an isolated pair of neutral Li and Re atoms, lowest electronic state found, spin-unrestricted
functional: scalar-relativistic ωB97M-V
remark: unlike r2SCAN's
net number of unpaired electrons at 0.9 Å: 2
net number of unpaired electrons at 1 Å: 2

two-atom system of uncharged Co and Sn in free space, different orbitals for different spins, lowest state found
functional: scalar-relativistic LDA
remark: unlike r2SCAN's
net number of unpaired electrons at 0.5 Å: 1
net number of unpaired electrons at 0.7 Å: 1

an isolated pair of neutral Se and Ta atoms, lowest electronic state found, spin-unrestricted
functional: scalar-relativistic Hartree-Fock
remark: unlike r2SCAN's
net number of unpaired electrons at 1.2 Å: 5
net number of unpaired electrons at 1.3 Å: 5
net number of unpaired electrons at 1.5 Å: 3
net number of unpaired electrons at 1.6 Å: 3
net number of unpaired electrons at 1.8 Å: 3
net number of unpaired electrons at 2 Å: 3

two-atom system of uncharged Ti and Zr in free space, different orbitals for different spins, lowest state found
functional: scalar-relativistic r2SCAN
remark: spin-contaminated, so the true ground state's may differ
net number of unpaired electrons at 1.2 Å: 0.00
net number of unpaired electrons at 1.3 Å: 0.00
net number of unpaired electrons at 1.4 Å: 0.00
net number of unpaired electrons at 1.5 Å: 0.00
net number of unpaired electrons at 1.6 Å: 0.00

two-atom system of uncharged Se and Lu in free space, different orbitals for different spins, lowest state found
functional: scalar-relativistic r2SCAN
net number of unpaired electrons at 0.8 Å: 1
net number of unpaired electrons at 0.9 Å: 3
net number of unpaired electrons at 1 Å: 3
net number of unpaired electrons at 1.1 Å: 3
net number of unpaired electrons at 1.2 Å: 1
net number of unpaired electrons at 1.4 Å: 1

two-atom system of uncharged Si and Ni in free space, different orbitals for different spins, lowest state found
functional: scalar-relativistic CCSD(T)
remark: unlike r2SCAN's
net number of unpaired electrons at 0.6 Å: 0.00
net number of unpaired electrons at 1.3 Å: 0.00

an isolated pair of neutral Si and Ga atoms, lowest electronic state found, spin-unrestricted
functional: scalar-relativistic r2SCAN
net number of unpaired electrons at 0.2 Å: 1
net number of unpaired electrons at 0.25 Å: 1
net number of unpaired electrons at 0.3 Å: 1
net number of unpaired electrons at 0.35 Å: 1
net number of unpaired electrons at 0.4 Å: 1
net number of unpaired electrons at 0.45 Å: 1

two-atom system of uncharged Ar and Nb in free space, different orbitals for different spins, lowest state found
functional: scalar-relativistic r2SCAN
net number of unpaired electrons at 2 Å: 5
net number of unpaired electrons at 2.2 Å: 5
net number of unpaired electrons at 2.4 Å: 5
net number of unpaired electrons at 2.6 Å: 5
net number of unpaired electrons at 2.8 Å: 5

two-atom system of uncharged C and Cd in free space, different orbitals for different spins, lowest state found
functional: scalar-relativistic Hartree-Fock
remark: unlike r2SCAN's
net number of unpaired electrons at 0.15 Å: 0.00

two-atom system of uncharged Cd and Bi in free space, different orbitals for different spins, lowest state found
functional: scalar-relativistic Hartree-Fock
remark: unlike r2SCAN's
net number of unpaired electrons at 0.6 Å: 5
net number of unpaired electrons at 2.2 Å: 3
net number of unpaired electrons at 2.4 Å: 3

an isolated pair of neutral N and Pb atoms, lowest electronic state found, spin-unrestricted
functional: scalar-relativistic r2SCAN
net number of unpaired electrons at 1.8 Å: 1
net number of unpaired electrons at 2 Å: 1

an isolated pair of neutral Mg and Mo atoms, lowest electronic state found, spin-unrestricted
functional: scalar-relativistic MP2
remark: less sure, as one determinant describes the pair poorly; unlike r2SCAN's
net number of unpaired electrons at 1.8 Å: 6

an isolated pair of neutral Al and V atoms, lowest electronic state found, spin-unrestricted
functional: scalar-relativistic r2SCAN
net number of unpaired electrons at 0.45 Å: 2
net number of unpaired electrons at 0.5 Å: 2
net number of unpaired electrons at 0.6 Å: 2
net number of unpaired electrons at 0.7 Å: 2
net number of unpaired electrons at 0.8 Å: 4
net number of unpaired electrons at 0.9 Å: 4

an isolated pair of neutral Mg and La atoms, lowest electronic state found, spin-unrestricted
functional: scalar-relativistic r2SCAN
net number of unpaired electrons at 1.2 Å: 5
net number of unpaired electrons at 1.3 Å: 3
net number of unpaired electrons at 1.4 Å: 3
net number of unpaired electrons at 1.5 Å: 3
net number of unpaired electrons at 1.6 Å: 3
net number of unpaired electrons at 1.8 Å: 1

an isolated pair of neutral O and W atoms, lowest electronic state found, spin-unrestricted
functional: scalar-relativistic Hartree-Fock
remark: unlike r2SCAN's
net number of unpaired electrons at 1.5 Å: 2

two-atom system of uncharged C and O in free space, different orbitals for different spins, lowest state found
functional: scalar-relativistic LDA
remark: unlike r2SCAN's
net number of unpaired electrons at 0.05 Å: 0.00
net number of unpaired electrons at 0.25 Å: 0.00
net number of unpaired electrons at 0.3 Å: 0.00